First-principles data

Zr3Ir2RhAl3 (space group P-62m) was studied in DFT-PBEsol, where its density of states within about 0.2 eV of the Fermi energy equals 0.580 states/eV per atom, its polycrystalline shear modulus in the Voigt-Reuss-Hill approximation equals 45.03 GPa, its modulus of elasticity (Hill average) equals 124.2 GPa, its elastic constant C11 equals 247.9 GPa, its elastic constant C12 equals 111.9 GPa and its elastic constant C13 equals 166.0 GPa.
Within DFT (r2SCAN), Cu12Al3Ge (space group Im-3m) is found to have a cell volume per atom of 12.1 Å3/atom.
Within PBEsol+SOC, CsRb2CrF6 (space group Fm-3m) is found to have a maximum site-projected spin moment of 2.794 μ_B and a largest single-atom μ_orb (magnitude) of 0.037 μ_B.
MnAg3S4 (space group I-42m) was studied in SevenNet-0 (machine-learned potential), where its E_f equals -0.13 eV per atom.
Within DFT-PBEsol, a neutral vacancy on the aluminum sublattice (site 3 of 4) in Al4N3P (space group P3m1) (32-atom cell, from the pure elements) is found to have an energy of formation of 4.70 eV.
A sheet of AlPS4 (space group C2/m) (3 layers) was studied in HSE06+D3, where its cleaving energy equals 0.22 J m-2.
A neutral tin antisite on the sulfur site (site 9 of 9) in TiSn4S9Se (space group P1) (30-atom cell, from the pure elements) was studied in r2SCAN+D3(BJ), where its energy of formation equals 2.26 eV.
Within hybrid DFT (HSE06), Sn2SiSe2S2 (space group Cm) is found to have a mean nearest-neighbour (NN) separation for selenium of 2.312 angstrom and a mean nearest-neighbour (NN) separation for sulfur of 2.093 angstrom.
Li2ScSbS4 (space group P2/m) was studied in hybrid DFT (HSE06), where its cell volume per atom equals 19.0 Å3/atom.
Within DFT-PBEsol, selenium incorporated on the arsenic sublattice in BaGe2As2 (space group P4_2mc) (1 in 16) is found to have a substitution energy of -0.47 eV.
Within optB88-vdW, the (100) surface of KCdAs (space group P4/nmm) (11.3 Å film) is found to have an electron affinity χ of 3.10 eV.
A (110) surface slab of Pd3Te (about 14 Å thick, with Pt for the outermost Pd) was studied in DFT-PBEsol (remark: doubtful: the cells may differ in a second way, such as a distortion that only some of them made, so their differences needn't come from the stated change), where its density of states within about 0.2 eV of the Fermi energy equals 0.602 states/eV per atom.